{"compound": "Br4 Cl2 H2 K1 Rb7", "space_group": "Cm, monoclinic", "method": "PET-OMat-S (machine-learned potential)", "atomic volume [Å3/atom]": 37.9}